* rhombohedral Rb$_2$PbSnO$_3$ (rubidium lead tin oxide) (No. 160): r²SCAN with spin-orbit coupling fraction of the valence-band-edge spin texture along a single axis (r2SCAN) 50 %, valley splitting Δ$_v$ of the valence band edge at the r²SCAN level 0.000 meV